crystal	symmetry	case	method	remark	surface formation energy [J/m2]
tetragonal InAu₂	I4/mcm	(101) surface, film 11.4 angstroms in thickness	r2SCAN+D3(BJ)-ATM	-	1.0
tetragonal AuPtRhTi	I-4m2	(100) surface, film 11.9 angstroms in thickness	PET-MAD-S 1.6 (machine-learned potential)	-	2.1
Na2UO4	Pbam	(100) surface, 11.4 Å film	MACE-MPA-0 (machine-learned potential)	-	0.6
monoclinic Hg₂Cd₂STe₃	Cm	(010) surface, film 4.5 angstroms in thickness	r2SCAN	-	0.2
monoclinic ZnY₆Se₅	C2/m	(010) surface, film 12.1 angstroms in thickness	r2SCAN	-	0.9
tetragonal Al₂AgZr₂	P4/mbm	(100) surface, film 16.6 angstroms in thickness	SevenNet-l3i5 (machine-learned potential)	-	1.4
YInSe3	P21/m	(010) surface, 8.3 Å film	BEEF-vdW	doubtful: it includes the strain energy of another functional's geometry	0.5
orthorhombic Ag₂SiSe₃	Cmc2₁	(100) surface, film 18.0 angstroms in thickness	LDA	doubtful: it includes the strain energy of another functional's geometry	0.2